LaZnAs2 [P4/nmm]; r2SCAN; mean Bader basin volume (La) 22.4 Å³; mean Bader basin volume (Zn) 14.4 Å³; mean Bader basin volume (As) 26.2 Å³
Au5Ge2Sb2 [C2/m]; r2SCAN; reflectance (450 nm) 61 %; reflectance (550 nm) 65 %; reflectance (633 nm) 68 %; reflectance (650 nm) 69 %
SrMg5Pt2 [No. 71]; r2SCAN; field gradient Vzz (Sr) 7.74 ×10²¹ V/m²; field gradient's asymmetry (Sr) 0.11; quadrupole coupling size (Sr) 57.1 MHz; highest NQR line (Sr) 9.50 MHz
La3Mn2Ga9 [No. 71]; r2SCAN; nearest neighbours (Ga–Ga) 2.59 Å; nearest neighbours (Mn–Ga) 2.67 Å; nearest neighbours (La–Ga) 3.16 Å
MgCo2Si [P4/mmm]; r2SCAN; width of hyperbolic range 0.00 eV; mean interband ε2 from 800 to 2500 nm 24
C10H6N8 [P21/c]; r2SCAN+rVV10; mean Bader basin volume (C) 8.3 Å³; mean Bader basin volume (H) 5.6 Å³; mean Bader basin volume (N) 14.7 Å³
Mg2Al5 [No. 15]; r2SCAN; mean Bader basin volume (Mg) 6.3 Å³; mean Bader basin volume (Al) 22.1 Å³
Sr3Rh6Bi5 [No. 59]; r2SCAN; states at the Fermi level per eV per atom of its element (Sr 4d) 0.33; states at the Fermi level per eV per atom of its element (Rh 4d) 0.83; states at the Fermi level per eV per atom of its element (Bi 6s) 0.027; states at the Fermi level per eV per atom of its element (Bi 6p) 0.45